DFT results

cubic SnCuIn2 (Fm-3m) | DFT (PBEsol) (remark: doubtful) | mean density of states in a window of roughly ±0.2 eV centred on E_F 0.545 states/eV per atom | ⟨v_F⟩ 8.017 10⁵ m/s
tetragonal MnBaO2S (P4/mmm) | DFT (PBEsol) | mean density of states in a window of roughly ±0.2 eV centred on E_F 0.557 states/eV per atom | spin polarization around the Fermi energy 53.78 % | largest on-site spin moment 2.984 μ_B